First-principles data

Within RPBE-D3//r2SCAN+rVV10, SiHMe(OEt)2 adsorbed on α-cristobalite SiO2(101) with 4.9 single silanols per nm² (associative (non-dissociative) adsorption at 0.61 nm⁻²) (remark: the same calculation in r2SCAN+rVV10 missed its lab check) is found to have an E_ads (negative for stable adsorption) of -0.98 eV.
Within HSE06-D3//r2SCAN+rVV10, acetic acid adsorbed on fluorinated α-Al2O3(0001), with 15.3 bridging F per nm² (coverage 0.73 per nm², intact) (remark: not checked against measurements) is found to have an E_ads (negative for stable adsorption) of -0.31 eV.